Cu4La2Ge3As (space group P4mm, tetragonal) / DFT-HSE06 / density of electronic states g(E) within roughly 0.4 eV on either side of the Fermi level 0.151 states/eV per atom
V (space group Im-3m, cubic), (111) slab, 3.4 Å thick / r2SCAN+D3(BJ) / vacuum work function 4.20 eV; vs experiment: V (bcc, Im-3m): work function 4.09 eV (thermal work function)
elpasolite CuNaRb2F6 / DFT-r2SCAN / a-axis lattice constant 8.345 Å; vs experiment: a = 8.368 Å (cubic elpasolite)
AsP3 (space group Pm) / HSE12 (remark: doubtful: the cells may differ in a second way, such as a distortion that only some of them made, so their differences needn't come from the stated change) / computed energy gap 0.00 eV
In2ZnZr3 (space group P4/mmm, tetragonal) / MACE-MPA-0 (machine-learned potential) / frequency of the lowest Γ-point optical mode (negative values denote imaginary frequencies) 68.78 1/cm
Zr8Sc (space group I4/mmm, tetragonal) / r2SCAN+SOC / density of electronic states g(E) within roughly 0.2 eV on either side of the Fermi level 1.480 states/eV per atom
SnTe3 (space group P4/mmm, tetragonal), (110) slab, 15.7 Å thick / r2SCAN+rVV10 (remark: doubtful: it includes the strain energy of another functional's geometry) / surface energy σ 0.30 J/m^2
SnZnS3 (space group R-3, rhombohedral) / PET-MAD-S 1.6+D3(BJ) (machine-learned potential) / incompressibility 42 GPa
Nb7Rh6 (space group R-3m), (10-11) surface, 13.3 Å film / DFT-PBEsol / computed energy gap 0.00 eV
Mo3S3Se2Te (space group P3m1, trigonal), Sb incorporated on the Te sublattice, substitution level 1/4 / HSE06+D3(BJ) / computed energy gap between occupied and unoccupied states 0.000 eV
Hf2TiRh3 (space group P4/mmm), (110) surface, 8.7 Å film / DFT-r2SCAN / density of electronic states g(E) within roughly 0.2 eV on either side of the Fermi level 0.645 states/eV per atom
YAsS4 (space group P-1, triclinic), sheet, 2-layer-thick film / HSE12 / EA 4.49 eV
NiCo6Fe2Y3 (space group C2/m, monoclinic), neutral Y-site vacancy (16-fold site), supercell size: 36 atoms / r2SCAN+rVV10 / density of electronic states g(E) within roughly 0.4 eV on either side of the Fermi level 0.806 states/eV per atom / spin polarization near the Fermi level -54.85 % / net spin magnetisation per cell 41.09 μB / maximum spin magnetic moment on a single atom 2.889 μB
Al3In2PAs4 (space group P1, triclinic), Si incorporated on the P sublattice, substitution level 1/4 / DFT-PBEsol / ΔE_sub 2.04 eV
CsNiI3 (space group P63/mmc), (10-10) surface, 20.5 Å film / DFT-r2SCAN (remark: not the ground state) / EA 3.66 eV
zinc-blende InP (space group F-43m), (110) surface, 14.5 Å film / DFT-r2SCAN / EA 4.03 eV; vs experiment: electron affinity 4.38 eV (single crystal, (110) face, photoelectric threshold minus gap)
Mo4HfSc (space group F-43m, cubic), neutral Sc-site vacancy, supercell size: 24 atoms / DFT-r2SCAN / average outward displacement of the defect's nearest neighbors -0.006 Å / maximum atomic displacement in the host lattice 0.011 Å
Sc3AsTe3 (space group P21/m, monoclinic), (010) slab, 9.9 Å thick / DFT-HSE06 / computed energy gap 0.72 eV
CuPdSr3 (space group P21/m, monoclinic), (100) slab, 14.1 Å thick / DFT (LDA) / computed energy gap 0.00 eV
Fe2Y3B2N3 (space group I4/mmm, tetragonal), (100) slab, 3.4 Å thick / DFT-PBEsol / mean nearest-neighbor separation 1.859 Å / film thickness t from the outermost nuclear positions 2.305 Å / closest atom–atom distance 1.401 Å
Pb2NaLiBr5Cl (space group P1, triclinic) / DFT-PBEsol / ΔE_f -1.31 eV atom⁻¹
MnHf3Sc3TeSe (space group P-6, hexagonal) / DFT-HSE06 / density of electronic states g(E) within roughly 0.4 eV on either side of the Fermi level 0.513 states/eV per atom / spin polarization near the Fermi level -5.85 % / maximum spin magnetic moment on a single atom 2.852 μB
CrN (space group I4/m, tetragonal), (101) slab, 8.5 Å thick / SOGGA (remark: doubtful: it includes the strain energy of another functional's geometry) / surface energy σ 1.77 J/m^2
Cu3Au-type SnNi3 / DFT-r2SCAN / density of electronic states g(E) within roughly 0.2 eV on either side of the Fermi level 0.677 states/eV per atom / Fermi velocity averaged over the Fermi surface 1.520 10⁵ m/s